With rev-vdW-DF2, we obtain for H2 on CH2CHCH2-precovered Ir(111) (1.9 CH2CHCH2/nm²) (A = 1.03 nm²) a H–H bond length in the adsorbate of 0.76 Å.